Calculated properties

According to DFT-PBEsol, the (100) facet of Ge1 N4 Si1 Sn1 (P21/m, no. 11) (t_film = 14.2 Å) has an electron affinity of 4.93 eV.

At the PBE+D3 level, a sheet of Hg1 Pb1 Se1 Te1 (P63mc, no. 186) (2-layer) (remark: doubtful) shows an electron affinity of 5.41 eV.

According to PBE0@PBE, the (0001) facet of Ga1 In1 O3 (R-3, no. 148) (t_film = 9.4 Å) has an electron affinity of 3.85 eV.

According to DFT-r2SCAN, a neutral vacancy on the Zr sublattice (V_Zr) in a sheet of S2 Zr1 (36-atom host supercell) has an electron affinity of 5.19 eV.

At the DFT-HSE06 level, the (110) surface of zinc-blende AlP (F-43m) (7.7 Å film) shows an electron affinity of 4.18 eV.

At the DFT-HSE06 level, the (100) facet of Ga3 In2 Sb5 (Imm2, no. 44) (t_film = 6.7 Å) shows an electron affinity of 4.32 eV.

According to PBE0@PBE, the (100) surface of InI (Cmcm) (9.5 Å film) has an electron affinity of 2.96 eV.

According to DFT-PBE, the (11-20) facet of Pt1 Se1 Te1 (P-3m1, no. 164) (t_film = 3.9 Å) has an electron affinity of 4.44 eV.

According to DFT-r2SCAN, the (11-20) surface of Ca2PI (R-3m) (17.2 Å film) has an electron affinity of 2.24 eV.

According to DFT-PBEsol, the (010) facet of Ge1 Sb2 Sn1 Te5 (Cm, no. 8) (t_film = 12.4 Å) has an electron affinity of 3.90 eV.

At the revPBE level, a (110) film of Ga1 Sb1 (ca. 9 Å thick, outermost antimony exchanged for phosphorus) shows an electron affinity of 4.32 eV.

According to DFT-PBE, the (100) facet of Ga1 N4 Sc3 (I4/mmm, no. 139) (t_film = 9.0 Å) has an electron affinity of 2.88 eV.

According to DFT (LDA), the (100) facet of alpha-cristobalite-like CO2 (P41212, no. 92) (t_film = 6.0 Å) has an electron affinity of 3.93 eV.

According to r²SCAN+D3(BJ), a sheet of S1 Se1 Sn1 (P21/m, no. 11) (1-layer-thick film) has an electron affinity of 5.21 eV.

According to HSE06@PBE, a sheet of Mo1 S1 Se1 (P-3m1, no. 164) (2-layer) has an electron affinity of 3.33 eV.

In the lab, O2 Ti1 (phase not stated) shows an electron affinity of 4 eV. At the vdW-DF-cx level, the (10-11) facet of O2 Ti1 (P3221, no. 154) (t_film = 7.8 Å) shows an electron affinity of 4.55 eV.

According to DFT-PBE, the (110) facet of H6 Li1 Na1 Si1 (F-43m, no. 216) (t_film = 7.5 Å) has an electron affinity of 2.95 eV.

According to r²SCAN+D3(BJ), a sheet of As2 S8 Ti1 Zn1 (C2, no. 5) (1-layer-thick film) has an electron affinity of 5.51 eV.

At the r²SCAN+rVV10 level, a sheet of Al1 Ga2 N3 (Fmm2, no. 42) (2-layer) shows an electron affinity of 3.04 eV.

At the DFT (LDA) level, the (001) facet of rock-salt LiCl (Fm-3m, no. 225) (t_film = 12.7 Å) shows an electron affinity of 1.26 eV.

According to PBE+D3(BJ), the (11-20) facet of Al1 Ga1 N1 P1 (R3m, no. 160) (t_film = 7.1 Å) has an electron affinity of 4.30 eV.

At the DFT-PBEsol level, the (100) surface of KCu3S2 (C2/m) (13.2 Å film) shows an electron affinity of 3.17 eV.

According to DFT-PBE, a sheet of Hf1 S4 Ti1 (P2/m, no. 10) (1-layer-thick film) has an electron affinity of 5.63 eV.

According to PBE+D3(BJ), a sheet of InNbP2Br2 (Pm) (2 layers) (remark: doubtful) has an electron affinity of 5.50 eV.

At the DFT-PBEsol level, the (11-20) surface of In2AsSb (P3m1) (4.4 Å film) shows an electron affinity of 3.66 eV.

At the PBE0@PBE level, the (010) facet of Mg3 Pb2 Se6 Sn1 (C2/m, no. 12) (t_film = 12.4 Å) shows an electron affinity of 2.96 eV.

Experiment gives O5 Ta2 (phase not stated) an electron affinity of 3.3 eV. At the HSE06@PBE level, the (010) facet of O5 Ta2 (Pmmn, no. 59) (t_film = 6.6 Å) shows an electron affinity of 3.11 eV.

According to DFT-PBE, the (11-20) surface of wurtzite SiGe (P63mc) (9.9 Å film, hydrogen-capped) has an electron affinity of 3.26 eV.

According to DFT-PBE, the (11-20) surface of Si2CGe (P3m1) (6.9 Å film) has an electron affinity of 4.29 eV.

At the DFT-PBE level, the (001) facet of pyrite-type CdS2 (Pa-3, no. 205) (t_film = 12.6 Å) (remark: doubtful: the k-points may have missed a band edge, or a crossing of bands) shows an electron affinity of 3.80 eV.

According to rSCAN, the (110) facet of zinc-blende MgSe (F-43m, no. 216) (t_film = 6.3 Å) has an electron affinity of 3.09 eV.

According to SCAN, the (0001) facet of ilmenite-type MgSnO3 (R-3, no. 148) (t_film = 18.8 Å) has an electron affinity of 3.04 eV.